First-principles data

## 3C-SiC (F-43m, #216), Pt_C, neutral point defects, number density 1·10²⁰ cm⁻³
PBEsol (partly with r2SCAN force constants) + T-matrix and Boltzmann transport results
remark: the same calculation in r2SCAN missed its lab check; from a small supercell, whose images affect the defect strongly
mean phonon-defect scattering rate from the force-constant change alone (2 THz): 0.18 ns⁻¹
mean phonon-defect scattering rate from the force-constant change alone (3 THz): 1.2 ns⁻¹
mean phonon-defect scattering rate from the force-constant change alone (4 THz): 5.5 ns⁻¹
mean phonon-defect scattering rate from the force-constant change alone (6 THz): 150 ns⁻¹
mean phonon-defect scattering rate from the force-constant change alone (8 THz): 140 ns⁻¹
mean phonon-defect scattering rate from the force-constant change alone (12 THz): 96 ns⁻¹